compound, space group, system, functional, remark, result
TaNbC, P3m1, "(112̄0) facet, film 7.8 angstroms in thickness", PBEsol, -, surface energy 3.53 J/m²
TiFeS2, P-3m1, "(10-10) surface, 5.8 Å film", vdW-DF2, doubtful, density of states within about 0.2 eV of the Fermi level 0.825 states/eV per atom; spin polarisation near the Fermi level -66.62 %; largest spin moment on one atom 2.642 μB